C16H13ClO2S (P-1), C vacancy, site 2i at 0.31 0.05 1.02, in equilibrium with the phases into which the crystal would decompose by r2SCAN+rVV10 with HSE06 band edges => formation energy E$_{f}$ of the defect with charge 0 for a Fermi level at the top of the valence band 1.00 eV